Compound, Symmetry, Case, Theory, Remark, Result
gaseous BMe2(NHtBu), -, name: (tert-butylamino)dimethylborane, B2GP-PLYP-D3(BJ)//ωB97X-D3(BJ), -, vertical ionization energy 9.30 eV
WN, Pm3̄m, diffusion of interstitial cobalt, r2SCAN meta-GGA, not checked against measurements; a lower path may be missing, migration barrier (in all three dimensions) 5.86 eV; solution energy at the highest saddle (against bulk Co) 6.64 eV
Cu, Fm3̄m, "Ru solute atom at the (111) surface, unreconstructed, with the B step (close-packed, with a triangular microfacet), on the vicinal (332) surface with terraces 11.7 Å wide, one Ru per 7.6 Å of step, with Ru in place of a step-edge Cu atom", GGA-PBEsol, -, magnetic moment of Ru 0.5 μB
amorphous indium gallium zinc oxide with an atomic ratio of In:Ga:Zn = 4:2:3, -, "O atom (bonded to 3 In; 3.04 Å from the defect) at an O vacancy (charge 0; the missing O was bonded to 1 In, 1 Ga and 1 Zn; nearest metals Ga at 1.5 Å, Zn at 1.6 Å, In at 2.1 Å, In at 3.2 Å and In at 3.4 Å)", r2SCAN meta-GGA, such values missed their lab check; a learned potential made the glass, quadrupole coupling C_Q of ¹⁷O -3.59 MHz; field-gradient asymmetry η 0.81
gaseous NH, -, name: imidogen, CCSD(T)//ωB97X-D3(BJ), a ground state's spin is unsure; spin-contaminated, adiabatic ionization energy 13.49 eV
rutile TiO₂, -, "Nb_Ti, with the pure elements as reservoirs", r2SCAN with HSE06 band edges, not checked against measurements, formation energy with Fermi level in mid gap 0.21 eV; most stable charge with Fermi level in mid gap 1 e
reaction Ru(chd)* → Ru* + chd* on Al-terminated RuAl(100) precovered with 9.3 Al per nm², -, "1.07 nm² cell, chd: 1,3-cyclohexadiene", rev-vdW-DF2, this method puts whole depositions too far uphill, reaction energy (each species adsorbed separately) 0.78 eV
the gas-phase reaction SiCl2(CH3)2 → SiCl(CH2)(CH3) + HCl, -, -, r2SCAN+rVV10//PBE0-D3(BJ), not checked against measurements, reaction enthalpy at 298 K 335.5 kJ/mol
neutral Ag atom interacting with a neutral Os atom in vacuum, -, "lowest electronic state found, relative to the separate atoms", scalar-relativistic Hartree-Fock, "not checked against measurements; lacks spin-orbit coupling, which matters here", interaction energy (1.8 Å apart) 9.763 eV; interaction energy (2 Å apart) 4.303 eV; interaction energy (2.2 Å apart) 1.763 eV; interaction energy (2.4 Å apart) 0.550 eV
"bare Si(100), with buckled dimers (p(2×2)) versus amorphous SiO2 with 4.1 OH per nm²", -, "initial uptake of Si2H6 with no inhibitor, precursor at 10 Pa", transition-state theory on r2SCAN+rVV10 (no better than guessing on published processes), "this method missed its lab check on sticking probabilities; first steps on ideal surfaces, not a film's selectivity; one patch of a glass that a learned potential made; the slab has a lower form; this approach missed its lab check on selectivity", log10 of the uptake rate on bare Si over that on SiO2 (400 °C) 11.0
"freestanding ZrO₂ membrane with (101) faces and 8 cation layers, derived from the polar oIII polymorph (Pca2_1)", -, "polar axis c, at +1.5% biaxial strain, bare", one-shot HSE06 on r2SCAN+rVV10 orbitals and geometries, not checked against measurements, energy of the equally strained crystal that it was cut from relative to the bulk monoclinic (P21/c) phase without strain 81.5 meV per cation
surface decomposition of CH₃CH(CH₃)N* to CH₃C(CH₃)N* + H* on the Si termination of CoSi₂(111), -, -, r2SCAN+rVV10//rev-vdW-DF2, not checked against measurements, reaction energy (each species adsorbed separately) -0.72 eV
reaction Mo(N(CH3)2)2* + H* → Mo(N(CH3)2)* + HN(CH3)2* on Si-terminated Mo3Si(110), -, -, optB88-vdW//rev-vdW-DF2, this method puts whole depositions too far uphill, reaction energy (each species adsorbed separately) 0.06 eV
amorphous indium gallium zinc oxide with an atomic ratio of In:Ga:Zn = 1:3:6, -, "Zn atom (bonded to 4 O; 3.90 Å from the defect) at an O vacancy holding one H (charge -1; as H on metal; the missing O was bonded to 1 In, 2 Ga and 1 Zn; nearest metals Ga at 1.7 Å, Ga at 1.7 Å, Zn at 1.9 Å, In at 2.6 Å and Ga at 3.2 Å)", r2SCAN meta-GGA, "such values missed their lab check; a learned potential made the glass; metals trap two of the electrons, and in HSE06 such forms are almost never as stable as charge +1", quadrupole coupling C_Q of ⁶⁷Zn -28.9 MHz; field-gradient asymmetry η 0.45
"TiN(111) with 1 ML O on the next N sites, H on 1/3 of the O, and adsorbed OH", -, "coverage 1.08 per nm², intact", r2SCAN+rVV10, "an idealized termination; at best metastable, as a reacted form is lower in r2SCAN+rVV10; a bond of the surface opens", shortest bond from adsorbate O to surface Ti 1.81 Å; largest change in O-H bond length on adsorption -0.012 Å
Si4O5N2 on Si(001), -, Si atom (bonded to 1 O at 1.65 Å and 3 Si at 2.34 to 2.51 Å; 1.1 Å into the Si from the interface) in a stack, HSE06 ΔSCF, atoms' shifts narrowly missed their lab check; one small model of the interface; the frozen core made Si's shifts 12% too large in test molecules, core-level Si 2p binding-energy shift (relative to the mean line inside the Si) 1.04 eV
low-density a-InGaZnO₄ (ρ = 5.24 g/cm³), -, "O atom (bonded to 1 In and 2 Zn; 2.81 Å from the defect) at an O vacancy (charge 0; the missing O was bonded to 2 Ga and 1 Zn; nearest metals Ga at 1.7 Å, Ga at 1.8 Å, Zn at 1.9 Å, Zn at 2.9 Å and Zn at 3.6 Å)", HSE06 on r2SCAN geometries, such values missed their lab check; a learned potential made the glass, quadrupole coupling C_Q of ¹⁷O 5.19 MHz
gas-phase dissociative ionization e⁻ + TeEtF → TeF⁺ + C2H5 + 2 e⁻, -, -, ωB97M-V//ωB97X-D3(BJ), not checked against measurements, thermochemical threshold energy at 0 K 11.40 eV
β-Ga₂O₃ (space group C2/m) doped with 9.5×10²⁰ cm⁻³ Zr substituting for 2.5% of the Ga, -, "periodic array of neutral dopants, site beside 6 O, at the undoped r2SCAN lattice, no spin-orbit coupling", HSE06 on r2SCAN geometries, not checked against measurements, "band velocity relative to the undoped band's (corrected for the array's band folding, at the Fermi surface) 1; spectral weight kept by the unfolded band (at the Fermi surface) 97 %; share of the band on Zr (at the Fermi surface) 1.2 %; share of the band on the replaced atom before doping (at the Fermi surface) 1.3 %"
hydrogen-free silicon oxycarbide glass with 9 atomic percent carbon (simulated as Si₄₂C₁₀O₆₄), -, "reaction Si-O + NH3 → Si-NH2 + H-O of one molecule with one Si-O bond, at one 1.61 Å bond picked as typical, with the attacked Si bonded to 4 O, and the leaving O to 2 Si at an angle of 122° to the bond", r2SCAN on r2SCAN+rVV10 geometries, not checked against measurements; the glass is a bond-switching model, energy of the molecule beside the bond before it reacts (relative to the free gas and the empty glass) -0.15 eV
first intermediate in the aqueous cleavage of the Si-H bond of Si(SiH3)(CH3)(OH)-H (a cluster model of silicon with carbon) by F⁻, -, "3 further explicit waters, etchant at 1 mol/L, associative path; at this point: adduct", B3LYP-D4/C-PCM, -, Si-H distance (bond to the leaving group) 1.487 Å; Si-F distance (new bond) 1.914 Å; angle between the new bond and the bond to the leaving group 84 degrees
the reaction SiBrI2* → SiI2* + Br* on Si-terminated NbSi2(10-12), -, -, RPBE//rev-vdW-DF2, not checked against measurements; the surface itself rearranges, reaction energy (each species adsorbed separately) -0.41 eV
amorphous InGaZnO₄ with one added Ca atom, -, Fermi level at mid-gap, HSE06 on r2SCAN geometries, not checked against measurements; a learned potential made the glass, most stable charge state 2 e
"asymmetric 30.0° tilt grain boundary about [0001], (1 -2 1 0)/(1 -1 0 0) in hcp Ru", -, -, r2SCAN meta-GGA, -, "radius of the largest interstitial hole, to the nearest nucleus 2.04 Å"
wurtzite AlN, P63mc, "N on Al's site, charge -3, spin 1/2, about C1 symmetry, nucleus: Al with 4 N at 1.81 to 1.90 Å, 2.89 Å from the atom with the most spin", r2SCAN on HSE06 geometries, -, net spin on the atom (in its Voronoi cell) 0.016 electrons
electron-impact ion-pair formation of Mo⁺ and Cl⁻ from gas-phase MoCl, -, -, PBE0-D3(BJ)//ωB97X-D3(BJ), not checked against measurements, thermochemical threshold energy at 0 K 7.42 eV
1T-HfS₂, -, Nb_Hf, DD-RSH-CAM, this method missed its lab check, highest stable charge 1 e; lowest stable charge -1 e
Ti₂Sn₃, Cmce, "r2SCAN structure, axes a < c < b", HSE06 hybrid DFT, -, ballistic conductance per area (across the (001) plane) 0.253 ×10¹⁵ S/m²; ballistic conductance per area (across the (100) plane) 0.206 ×10¹⁵ S/m²; ballistic conductance per area (across the (010) plane) 0.156 ×10¹⁵ S/m²; ballistic conductance per area (across the (110) plane) 0.202 ×10¹⁵ S/m²; ballistic conductance per area (across the (101) plane) 0.230 ×10¹⁵ S/m²; ballistic conductance per area (across the (011) plane) 0.250 ×10¹⁵ S/m²
Si(100)-(2×1) with one OH and one H coadsorbed on each dimer in a non-alternating arrangement along the row, -, "surface O atom (bonded to Si, and to Hf of the adsorbate; level with the adsorbate-free surface's top heavy atom) beside the adsorbed product of the step O-H* + HfCl4 → O-HfCl3* + HCl, coverage 0.85 per nm²", r2SCAN ΔSCF on r2SCAN+rVV10 geometries, "its lab check passed, but had no case like this; the product may have lower forms", "core-level O 1s binding energy (from the vacuum level of the adsorbate-free surface, calibrated to one measured line) 535.51 eV"
"aqueous oxidation of the Si-Si bond of SiF2-Si on an edge of a ten-atom cage cut from silicon and capped with H, as on a (100) face (a cluster model of silicon) by peracetic acid", -, "3 further explicit waters, etchant at 1 mol/L, multistep oxidation", ωB97M-V/C-PCM//B3LYP-D4, this method missed its lab check, "Gibbs energy barrier at 25 °C (largest rise from the reactants or any minimum reached first) 71.5 kJ/mol; log10 of the Eyring rate per bond in s⁻¹ (25 °C, 1 mol/L of etchant) 0.3"
non-crystalline Ga-Zn oxide of metal composition Ga:Zn = 1:1, -, "Ga atom (neighbours O at 1.82, 1.82, 1.85 and 1.90 Å; nearest metal Zn at 3.07 Å; 4.17 Å from the defect) at an O vacancy holding two H (charge +1; as H2; the missing O was bonded to 2 Ga and 2 Zn; nearest metals Ga at 1.9 Å, Zn at 2.4 Å, Zn at 3.0 Å, Zn at 3.0 Å and Ga at 3.1 Å)", r2SCAN meta-GGA, a learned potential made the glass; this form is never the stable one in HSE06, net s spin on the atom (in its PAW sphere) 0.003 electrons; net p spin on the atom (in its PAW sphere) 0.002 electrons; net d spin on the atom (in its PAW sphere) 0.001 electrons
O vacancy in the vicinity of the a-Al₂O₃/a-ZrO₂ interface, -, "5.7 Å into the amorphous ZrO2 from interface 1, at a site bonded to 3 Zr", HSE06 hybrid DFT, one site in one model, "net spin moment (charge state +2) 0.00 μB; shortest distance across the vacancy, Zr-Zr (charge state +2) 3.87 Å"